According to r2SCAN+rVV10, a Sb adatom on Ag(100) has an adatom–Ag bond length (shortest) at the lowest-barrier diffusion transition state of 2.60 Å, a saddle-point height over the outermost atom of the clean surface, lowest-energy hopping path of 1.95 Å, a net Bader charge at the saddle point of the lowest-energy hopping path of 0.01 e and a magnitude of the adatom's Hirshfeld spin moment at the transition state of the lowest-barrier hop of 0.00 μB.